Simulation summary

Calculations on AlBN2 (Cm) with r²SCAN+rVV10 yield a volume of 9 Å³/atom.